Simulation summary

[HSE06@PBE] Pb4Zr2Sb2O13 (Imm2): calculated smallest direct gap = 3.501 eV
[GGA-PBEsol] Ga3Al2P4As (Cm), +2% uniaxial strain along [001]: reciprocal of the direction-averaged inverse hole effective mass = 0.249 mₑ, E(ε) − E(0) = 3.667 meV atom⁻¹, σ (uniaxial, tension positive) = 2.920 GPa
[optB88-vdW] ordered WSe0.75Te1.25 (Pm): V/N = 25.4 Å³/atom
[PET-MAD-S 1.6 (machine-learned potential)] ZrHfSiGe (Pmm2): ΔEf = -0.52 eV per atom
[DFT-LDA] AgCu2Sb (F-43m), at 6 GPa: calculated band-gap energy = 0.00 eV
[GGA-PBE] Ti3NbO8 (Immm), at the lattice parameters of Ti3VO8 (remark: doubtful): mean density of states in a window of roughly ±0.4 eV centred on EF = 0.345 states/eV per atom
[SCAN] LiZrPt2 (Fm-3m): calculated band-gap energy = 0.00 eV
[GGA-PBEsol] NaMnP (P4/nmm), -1.5% biaxial strain in the (100) plane, other dimensions held: average nearest-neighbour interatomic distance = 2.456 Å, shortest Na nearest-neighbour distance = 2.850 Å, maximum distance from Na to its first-shell neighbors = 3.255 Å
[r²SCAN] Sr3LaTaAl3O12 (Amm2): mean density of states in a window of roughly ±0.4 eV centred on EF = 0.249 states/eV per atom
[MACE-MPA-0 (machine-learned potential)] Cu3PTe4 (I-42m), (100)-plane biaxial strain: -2%: E(ε) − E(0) = 3.682 meV atom⁻¹, mean in-plane stress (negative in compression) = -1.130 GPa
[GGA-PBEsol] InGa6Sb7 (Imm2), +0.75% [010] uniaxial strain: E(ε) − E(0) = 0.362 meV atom⁻¹, σ (uniaxial, tension positive) = 0.575 GPa
[GGA-PBEsol] SrAl2HfO6 (R32), under an applied pressure of 3 GPa: calculated band-gap energy = 3.82 eV
[GGA-PBEsol] NbMo2ReS8, sheet, +3% biaxial strain in its plane: electron affinity = 4.85 eV
[DFT-LDA] Ti6AlSiC4 (P-6m2), -3% [11-20] uniaxial strain: mean density of states in a window of roughly ±0.4 eV centred on EF = 0.310 states/eV per atom, E(ε) − E(0) = 12.78 meV atom⁻¹, σ (uniaxial, tension positive) = -11.65 GPa
[SevenNet-0 (machine-learned potential)] LaLuAl2O6 (Pmma), (010)-plane biaxial strain: -3.6%: V/N = 10.1 Å³/atom
[r²SCAN] InGaTeSe (Ima2), +2% [100] uniaxial strain (remark: doubtful: the gap is so narrow that the bands may be crossed or inverted): calculated smallest direct gap = 0.048 eV
[rev-vdW-DF2] h-BN (P63/mmc), -1.6% uniaxial strain along [1-100] (remark: doubtful): reciprocal of the direction-averaged inverse hole effective mass = 1.148 mₑ
[GGA-PBE] Ba2ZrTiO6 (Fm-3m): length of lattice vector a = 8.242 Å, ρ_calc = 6.048 g/cm³, average nearest-neighbour interatomic distance = 2.197 Å, shortest Zr nearest-neighbour distance = 2.118 Å, maximum distance from Zr to its first-shell neighbors = 2.118 Å
[PET-OMAD-S (machine-learned potential)] GeC (P6_3mc), at the lattice parameters of SiC: wavenumber of the lowest-lying optical phonon at the Brillouin zone centre (negative if imaginary) = 109.2 cm^-1
[GGA-PBE] HfZr4V2N7 (Cm): mean density of states in a window of roughly ±0.4 eV centred on EF = 0.415 states/eV per atom
[HSE] Cs2LiScCl6 (R-3m): calculated smallest direct gap = 5.431 eV
[GGA-PBE] Ni2Ti2N3F3 (R3), (0001)-plane biaxial strain: -2% (remark: doubtful: the gap is so narrow that the bands may be inverted): electron effective mass m* = 1.87 mₑ
[r²SCAN+D3(BJ)-ATM] α-LiSiNO, -3.6% [010] uniaxial strain: calculated band-gap energy = 6.42 eV
[GGA-PBE] CsPbCl3 (Pnma), at the lattice parameters of CsPbBr3: average nearest-neighbour interatomic distance = 3.048 Å, average Cl-site bond length (first coordination sphere) = 2.985 Å
[PET-OMAD-S (machine-learned potential)] Au3CuSn4 (C2/m), -3% biaxial (001) strain at constant perpendicular cell length: E(ε) − E(0) = 24.94 meV atom⁻¹, mean in-plane stress (negative in compression) = -6.757 GPa
[GGA-PBEsol] ordered Cd0.5Hg0.5Se (P-4m2): ρ_calc = 6.828 g/cm³, average nearest-neighbour interatomic distance = 2.644 Å, length of lattice vector a = 4.331 Å, unit cell dimension c = 6.105 Å, minimum distance from Hg to any other atom = 2.659 Å
[GGA-PBEsol] Be2ZnCdO4 (Pm), -1% [100] uniaxial strain: electron effective mass m* = 0.31 mₑ
[GGA-PBEsol] Cd2ZnTe3 (Imm2), -3% biaxial (010) strain at constant perpendicular cell length (remark: doubtful): E(ε) − E(0) = 20.42 meV atom⁻¹
[GGA-PBEsol] CdCoO2 (R-3m), (0001)-plane biaxial strain: +1.2%: net magnetization = 0.76 μB/atom
[SevenNet-0 (machine-learned potential)] Cs2Ge2Cl3Br3 (Cm): B0 = 7 GPa
[LAK] BiPS4 (Cmcm): ΔEf = -0.35 eV per atom
[HSE] LaYV2O6 (P-3m1), spins alternating (0001) planes: largest local spin magnetic moment μ_spin = 1.511 μ_B